At the r2SCAN level, La<sub>2</sub>AuO<sub>4</sub> (space group Cmce) shows a mean Bader charge (La) of 2.12 e, a mean Bader charge (Au) of 0.71 e and a mean Bader charge (O) of -1.24 e.
According to r2SCAN, ScTaSbO<sub>6</sub> (space group P4<sub>2</sub>nm) has a mean Bader charge (Sc) of 2.14 e, a mean Bader charge (Ta) of 2.96 e, a mean Bader charge (Sb) of 2.64 e and a mean Bader charge (O) of -1.29 e.
According to r2SCAN+rVV10, Rb<sub>2</sub>TlLaBr<sub>6</sub> (space group P2<sub>1</sub>/c) has a mean Bader charge (Rb) of 0.86 e, a mean Bader charge (Tl) of 0.69 e, a mean Bader charge (La) of 2.01 e and a mean Bader charge (Br) of -0.73 e.
According to r2SCAN, ScRh<sub>2</sub>Si (space group I4/mmm) has a mean Bader charge (Sc) of 1.56 e, a mean Bader charge (Rh) of -0.86 e and a mean Bader charge (Si) of 0.17 e.
According to r2SCAN, Pd3PtSi2 (space group Pmc21) has a mean Bader charge (Pd) of -0.43 e, a mean Bader charge (Pt) of -0.66 e and a mean Bader charge (Si) of 0.98 e.
At the r2SCAN level, Zn4V2O9 (space group P21) shows a mean Bader charge (Zn) of 1.39 e, a mean Bader charge (V) of 2.28 e and a mean Bader charge (O) of -1.13 e.
According to r2SCAN, Hf<sub>4</sub>AlC<sub>2</sub>N (space group P6<sub>3</sub>/mmc) has a mean Bader charge (Hf) of 1.82 e, a mean Bader charge (Al) of -0.91 e, a mean Bader charge (C) of -2.22 e and a mean Bader charge (N) of -1.93 e.
According to r2SCAN+rVV10, Cs2DyLuS4 (space group P-3m1) has a mean Bader charge (Cs) of 0.78 e, a mean Bader charge (Dy) of 1.96 e, a mean Bader charge (Lu) of 2.01 e and a mean Bader charge (S) of -1.38 e.
At the r2SCAN+U level, Tl2FeP2O6 (space group C2/m) shows a mean Bader charge (Tl) of 0.80 e, a mean Bader charge (Fe) of 1.60 e, a mean Bader charge (P) of 3.03 e and a mean Bader charge (O) of -1.54 e.
According to r2SCAN, SrCo<sub>2</sub>C<sub>2</sub> (space group I4/mmm) has a mean Bader charge (Sr) of 1.41 e, a mean Bader charge (Co) of 0.47 e and a mean Bader charge (C) of -1.17 e.
At the r2SCAN level, BaPt<sub>4</sub>In<sub>6</sub> (space group P-6m2) shows a mean Bader charge (Ba) of 1.29 e, a mean Bader charge (Pt) of -1.18 e and a mean Bader charge (In) of 0.57 e.
At the r2SCAN level, Rh<sub>5</sub>Zn<sub>4</sub>Si (space group P4/mmm) shows a mean Bader charge (Rh) of -0.57 e, a mean Bader charge (Zn) of 0.47 e and a mean Bader charge (Si) of 0.99 e.
At the r2SCAN level, Mo3CrB4 (space group Amm2) shows a mean Bader charge (Mo) of 0.74 e, a mean Bader charge (Cr) of 0.90 e and a mean Bader charge (B) of -0.78 e.
According to r2SCAN, Nb<sub>4</sub>SnC<sub>2</sub>As (space group P-6m2) has a mean Bader charge (Nb) of 1.39 e, a mean Bader charge (Sn) of -0.67 e, a mean Bader charge (C) of -1.88 e and a mean Bader charge (As) of -1.12 e.
At the r2SCAN level, IrGe<sub>2</sub> (space group C2/m) shows a mean Bader charge (Ir) of -0.89 e and a mean Bader charge (Ge) of 0.44 e.
At the r2SCAN+U level, FeTc<sub>2</sub>F<sub>8</sub> (space group P-1) shows a mean Bader charge (Fe) of 1.66 e, a mean Bader charge (Tc) of 1.87 e and a mean Bader charge (F) of -0.67 e.